First-principles data

DFT-PBE gives AlInN2 [No. 33] a ΔE relative to R3m of -114.5 meV/atom.